First-principles data

Sc2CS [P3m1] by PET-OMAD-S (machine-learned potential) -> lowest optical phonon at the zone centre (negative if imaginary) 79.82 cm⁻¹
KYTi2O6 [Amm2] by SevenNet-0 (machine-learned potential) -> lowest optical phonon at the zone centre (negative if imaginary) -70.66 cm⁻¹
Ga2Al2AsSb3 [P-4m2] by PBEsol -> lowest optical phonon at the zone centre (negative if imaginary) 51.87 cm⁻¹
Al3P2As [P3m1] by MACE-MPA-0 (machine-learned potential) -> lowest optical phonon at the zone centre (negative if imaginary) 83.52 cm⁻¹
CdSiCO [P3m1] by MACE-MPA-0 (machine-learned potential) -> lowest optical phonon at the zone centre (negative if imaginary) -251.0 cm⁻¹
Sn2Ge2SeTe3 [Cm] by PET-OMat-S (machine-learned potential) -> lowest optical phonon at the zone centre (negative if imaginary) 42.54 cm⁻¹
LaSc2F9 [Cmmm] by PET-MAD-S 1.6 (machine-learned potential) -> lowest optical phonon at the zone centre (negative if imaginary) -148.3 cm⁻¹
MgCuZn2O4 [P3m1] by SevenNet-l3i5 (machine-learned potential) -> lowest optical phonon at the zone centre (negative if imaginary) 60.23 cm⁻¹
SbB2N3 [Cmc21] by PBEsol -> lowest optical phonon at the zone centre (negative if imaginary) 64.03 cm⁻¹
GeSb2S4 [I-4m2] by SevenNet-0 (machine-learned potential) -> lowest optical phonon at the zone centre (negative if imaginary) -178.0 cm⁻¹
BaAl2HfO6 [R32], lattice parameters set to BaAl2TiO6 values by PBEsol -> lowest optical phonon at the zone centre (negative if imaginary) -242.2 cm⁻¹
YScAlN3 [P3m1] by r2SCAN -> lowest optical phonon at the zone centre (negative if imaginary) 145.9 cm⁻¹, mean electronic relative permittivity 8.063
Pb2CGe [R3m] by PET-OMat-S (machine-learned potential) -> lowest optical phonon at the zone centre (negative if imaginary) 14.91 cm⁻¹
KLiTa2O6 [R3] by r2SCAN -> lowest optical phonon at the zone centre (negative if imaginary) 40.05 cm⁻¹
barium monosilicide [Cmcm], under 1.5 GPa by SevenNet-l3i5 (machine-learned potential) -> lowest optical phonon at the zone centre (negative if imaginary) 62.25 cm⁻¹
LiBiHf2O6 [Fm-3m] by LDA -> lowest optical phonon at the zone centre (negative if imaginary) -301.1 cm⁻¹
cubic rubidium hexafluorosilicate [Fm-3m], ε_[001] = +0.5%, uniaxial by r2SCAN -> lowest optical phonon at the zone centre (negative if imaginary) 82.06 cm⁻¹, mean electronic relative permittivity 1.884, long-wavelength refractive index (mean over directions) 1.373, birefringence (extraordinary less ordinary index) 0.000; vs expt.: unstrained Rb2SiF6 (Fm-3m): refractive index 1.3534 (at 589 nm)
ε-Ti2N [P42/mnm], +3% uniaxial strain along [100], other dimensions held by MACE-MPA-0 (machine-learned potential) -> lowest optical phonon at the zone centre (negative if imaginary) 90.32 cm⁻¹
SiGeAs2O [P21] by SevenNet-l3i5 (machine-learned potential) (remark: doubtful: it relaxed to a cell whose proportions differ from the given one's by over 8%) -> lowest optical phonon at the zone centre (negative if imaginary) 34.98 cm⁻¹
molybdenum disulfide, nanosheet, both in-plane lattice constants changed by +1.2% by PBEsol -> lowest optical phonon at the zone centre (negative if imaginary) 281.7 cm⁻¹
BeTeO4 [I-4] by r2SCAN -> lowest optical phonon at the zone centre (negative if imaginary) 157.5 cm⁻¹, mean electronic relative permittivity 2.860, long-wavelength refractive index (mean over directions) 1.691, birefringence (extraordinary less ordinary index) 0.036
Ba2SiGeF12 [C2/m] by PET-MAD-S 1.6 (machine-learned potential) -> lowest optical phonon at the zone centre (negative if imaginary) -49.43 cm⁻¹
GaAlPSb [P3m1] by PBE -> lowest optical phonon at the zone centre (negative if imaginary) 64.19 cm⁻¹
CoAgGe2 [Pmn2_1] by MACE-MPA-0 (machine-learned potential) -> lowest optical phonon at the zone centre (negative if imaginary) 46.53 cm⁻¹